First-principles data

We ran PBEsol on HSE06 geometries on a defect pair of a Sr dopant on a Hf site and a Si dopant on a Hf site in m-hafnium oxide (charge -1, spin 1/2, about C1 symmetry, nucleus: Hf with 7 O at 2.01 to 2.33 Å, 2.1 Å from the atom with the most spin) (remark: this charge is never the stable one; the isotropic part lacks core polarization) and found that its ¹⁷⁷Hf Fermi contact hyperfine interaction is -10.4 MHz and its ¹⁷⁷Hf anisotropic hyperfine parameter b (A∥ = a + 2b) is 0.58 MHz.